[HSEsol+SOC] ordered Cd₀.₂₅Hg₀.₇₅Se₀.₂₅Te₀.₇₅ (space group #38): calculated energy gap between occupied and unoccupied states = 0.030 eV
[HSE06 hybrid DFT] Li₆CuB₄O₁₀ (space group #1): calculated energy gap between occupied and unoccupied states = 4.246 eV, maximum spin magnetic moment on a single atom = 0.750 μ_B
[DFT-LDA] PbSnS₂ (space group #1), In_Sn (site 3 of 3), 1 in every 6 substituted: calculated energy gap between occupied and unoccupied states = 0.000 eV
[HSE06 hybrid DFT] Mn₃PtS₈ (space group #166): calculated energy gap between occupied and unoccupied states = 0.138 eV, maximum spin magnetic moment on a single atom = 3.536 μ_B
[HSE06 hybrid DFT] Rb2NiAs2 (space group Cmcm), neutral Rb vacancy (16-fold site), 30-atom cell: calculated energy gap between occupied and unoccupied states = 1.371 eV, net spin magnetisation per cell = 1 μ_B, maximum spin magnetic moment on a single atom = 0.576 μ_B
[r2SCAN+D4] Hg₃SSeTe (space group #44): calculated energy gap between occupied and unoccupied states = 0.000 eV
[DD-r2SCANH] AlSBr (space group #12), Ge_Al, 1 in every 12 substituted: calculated energy gap between occupied and unoccupied states = 2.062 eV, net spin magnetisation per cell = 1 μ_B, maximum spin magnetic moment on a single atom = 0.206 μ_B
[PBEsol+SOC] α-Sb₂Te₃: calculated energy gap between occupied and unoccupied states = 0.175 eV